Computed values

When LaY3Ni14 in R3m, no. 160 is calculated with r2SCAN+rVV10 (remark: doubtful: it includes the strain energy of another functional's geometry), the formation energy referenced to the R-3m phases of Y2Ni7 and La2Ni7 is 8.364 meV/atom.